| Formula | System | Method | Remark | q(E_F = E_VBM), a-HfO2 [e] | q(E_F = E_CBM), a-HfO2 [e] |
|---|---|---|---|---|---|
| interstitial O near the interface of amorphous HfO2 on amorphous SiO2 | 1.3 Å into the amorphous HfO2 from interface 1, bonded to 3 Hf at charge +1, bonded to 1 Hf + 1 Si at charge -2 | TASK | one site in one model; shallow levels aren't counted; includes a wider rearrangement of the stack; the defect moves or rebonds away from this site; its depth differs with its charge | 0.00 | -2 |
| an O vacancy with added H near the interface of amorphous HfO2 on amorphous Al2O3 | 5.0 Å into the amorphous Al2O3 from interface 1 | TASK | one site in one model; shallow levels aren't counted; the passivant doesn't stay bonded at the defect; includes a wider rearrangement of the stack; its depth differs with its charge | 3 | -1 |